According to DFT (r2SCAN), HfPt2Au(110) surface [P4/mmm, No. 123] (9.7 Å thin film) has a specific surface energy of 1.4 J/m². According to PET-OMat-S (machine-learned potential), a neutral Bi-on-Pt antisite (next to 4 Bi and 8 Pt) in MgPt6Bi [P4/mmm] (32-atom cell, from the pure elements) has a ΔEf of 2.0 eV. According to PET-OMAD-S (machine-learned potential), Sc2InSe(11-20) surface [P63/mmc, No. 194] (3.6 Å thin film) has a specific surface energy of 1.1 J/m². At the DFT (r2SCAN) level, Sr6ZrO8 [Fm-3m, No. 225] shows a K0 of 93 GPa. According to r²SCAN+D3(BJ), MgZr2Au3(110) surface [P4/mmm, No. 123] (8.7 Å thin film) has a WF of 3.9 eV. According to TM, Sb_Nb in A15 Nb3Au (dopant: Sb, 4.17%) has a mean density of states in a window of roughly ±0.4 eV centred on EF of 1.081 states/eV per atom. According to HISS, neutral S_Pt (site 2 of 4) in Pt4S4Se3Te [Pm, No. 6] (24-atom simulation cell) has a mean density of states in a window of roughly ±0.4 eV centred on EF of 0.055 states/eV per atom. At the DFT (r2SCAN) level, Pd5Ag2(001) surface [C2/c, No. 15] (7.1 Å thin film) shows a WF of 4.7 eV. At the DFT (r2SCAN) level, a neutral Ta-on-Al antisite in AlTiTaO6 [P42nm] (36-atom cell, from the pure elements) shows a ΔEf of 1.9 eV. At the DFT (LDA) level, neutral Va_Ti (site 1 of 2) in Ti2VMo5N4 [Pmm2, No. 25] (supercell size: 24 atoms, reference: pure elements) (remark: doubtful: it includes the strain energy of another functional's geometry) shows a ΔEf of 4.1 eV. According to WC, SrNiGe2(100) surface [Cmmm, No. 65] (6.2 Å thin film) has a WF of 3.4 eV. According to hybrid DFT (HSE06), the (100) surface of Hf2Ni2Sn [P42/mnm] (3.5 Å film) has a WF of 3.9 eV. At the DFT-PBEsol level, DyNiSi2 [Cmcm, No. 63] (remark: not the ground state) shows a unit cell dimension a of 3.949 Å, a unit-cell parameter b of 16.25 Å, a length of lattice vector c of 3.940 Å, a density ρ of 7.287 g/cc, a mean nearest-neighbour distance of 2.438 Å and a minimum interatomic distance of 2.238 Å. At the PET-OMat-S (machine-learned potential) level, PdFeTe2 [P-3m1, No. 164] shows a cell volume per atom of 20 Å³ per atom. According to DFT (r2SCAN), NaAlSe2 [I-42d] has a conduction-band effective mass of 0.24 m0. At the hybrid DFT (HSE06) level, neutral Cu_Pt (next to 8 Al and 2 Ir) in IrPt2CuAl8 [C222, No. 21] (supercell size: 36 atoms, reference: pure elements) (remark: doubtful: it includes the strain energy of another functional's geometry) shows a ΔEf of 1.4 eV. According to HSE03, a sheet of ZnRe2O8 [P-3m1] (1 layer) has a VBM depth below vacuum of 9.8 eV. According to HLE17, Sc2BiS(11-20) surface [R-3m, No. 166] (3.8 Å thin film) has a computed bandgap energy of 0.0 eV. At the N12 level, a sheet of ScSbSe2Te [Cm] (1 layer) (remark: doubtful) shows a VBM depth below vacuum of 4.5 eV. At the DFT (r2SCAN) level, neutral O_i in Mo4P3As5 [Cm, No. 8] (36-atom simulation cell) shows a mean density of states in a window of roughly ±0.4 eV centred on EF of 0.316 states/eV per atom. At the DFT (r2SCAN) level, NbCoAl(010) surface [Pnma, No. 62] (3.9 Å thin film) shows a specific surface energy of 2.2 J/m². At the SevenNet-0 (machine-learned potential) level, RuNi2Pt3 [Amm2, No. 38] shows a shear sound speed (polycrystalline) of 1.822 km/s and a θD^el of 254.9 K. At the PET-OMat-S (machine-learned potential) level, MgCdZnTe3 [Imm2, No. 44] shows a lowest zone-center optical phonon frequency (negative if imaginary) of 38.39 cm⁻¹. At the DFT (r2SCAN) level, Hf_Ta in LiCu2TaSe4 [P-42m, No. 111] (substituted fraction x = 1/4) shows a unit cell dimension a of 5.673 Å, a length of lattice vector c of 6.280 Å, an average bond length at the dopant site (4 nearest neighbors) of 2.499 Å and a change in average atomic volume of 0.878 %. At the DFT (LDA) level, Ti3Ru(010) surface [Immm, No. 71] (6.7 Å thin film) shows a mean density of states in a window of roughly ±0.2 eV centred on EF of 1.405 states/eV per atom. According to DFT-PBEsol, the (001) surface of ScNbB3 [Cmcm] (6.2 Å film) has a specific surface energy of 3.5 J/m². At the HLE16 level, Br_Se (site 4 of 6) in HfZr3Se6Te2 [Cm, No. 8] (substituted fraction x = 1/24) shows a computed largest Eg near the Fermi energy of 0.234 eV and a computed E_gap (HOMO-LUMO) of 0.000 eV. At the WC level, MnCuO2 [I4122] shows a net spin moment of 0.9 μ_B/atom. At the hybrid DFT (HSE06) level, the (110) surface of PbFe2SnO6 [Pmn21] (8.9 Å film) (remark: not the ground state; doubtful) shows a computed bandgap energy of 0.8 eV. According to DFT (r2SCAN), wurtzite HgTe [P63mc] has a unit cell dimension a of 4.644 Å, a length of lattice vector c of 7.629 Å, a density ρ of 7.648 g/cc, a mean nearest-neighbour distance of 2.848 Å and an avg. distance from Hg to its 4 NNs of 2.850 Å. In the lab, HgTe (F-43m) shows a density of 8.17 g/cm³. According to GAM, Sc4V3FeO12 [P-1, No. 2] has a mean density of states in a window of roughly ±0.4 eV centred on EF of 0.609 states/eV per atom, a spin polarization near the Fermi level of 45.36 % and a maximum local spin moment of 3.787 μ_B. According to DFT (LDA), Mg2AuAg(110) surface [Fm-3m, No. 225] (6.9 Å thin film) (remark: doubtful) has a mean density of states in a window of roughly ±0.2 eV centred on EF of 0.409 states/eV per atom.